Simulation summary

compound & system & method & remark & log10 of net reaction events per site per second at 150 °C, disregarding competing reactions & log10 of net reaction events per site per second at 250 °C, disregarding competing reactions & log10 of net reaction events per site per second at 350 °C, disregarding competing reactions \\
\hline
amorphous SiO2 with 4.1 OH per nm² & reaction [C2H3O2]* + HfCp2Me2 → Me* + [C2H3O2]Hf(C5H5)2Me (HfCp2Me2 = bis(cyclopentadienyl)dimethylhafnium) at a full inhibitor layer of acetic acid (bound by AcOH + OH* → C2H3O2* + H2O; 3.4 per nm²), less one molecule per cell,, 1.45 nm² cell, gas at 10 Pa & transition-state theory on rev-vdW-DF2//r2SCAN+rVV10 & not checked against measurements; from a constrained structure, not a true saddle; one patch of a glass that a learned potential made; the slab has a lower form; the true top may be higher; with estimated vibrations & -15.3 & -12.7 & -11.0 \\